First-principles data

Task: estimate the HSE06 result for the (102) facet of tetragonal TbBi₂O₄Br [P4/mmm] (O termination above O and Bi, from the bulk band edges) (remark: 4f levels left out).
Answer: VBM depth below vacuum 6.33 eV